DFT results

PBE0-D3(BJ) on r2SCAN+rVV10 geometries predicts that the reaction B-O + HF → B-F + H-O of one molecule with one B-O bond in BPSG (Si28B6P4O75 model, Si:B:P = 14:3:2) (attack on B in one BO3 unit, breaking a representative 1.35 Å bond to the O that bridges 1 B and 1 Si at 142°) (remark: the glass is a bond-switching model; the highest of 2 saddles) has a computed electronic gap of the cell at k = 0 in the transition state (TS) of 7.76 eV.

PBE0-D3(BJ) on r2SCAN+rVV10 geometries gives the reaction Si-Si + H2O → Si-OH + H-Si of one molecule with one Si-Si bond in amorphous SiOₓ with x = 1.5 (modelled as Si44O66) (at one 2.33 Å bond picked as typical, with the attacked Si bonded to 3 O and 1 Si, and the leaving Si to 1 O and 3 Si at angles of 104°, 108° and 114° to the bond) (remark: the glass is a bond-switching model; the highest of 2 saddles) a computed electronic gap of the cell at k = 0 in the transition state (TS) of 4.54 eV.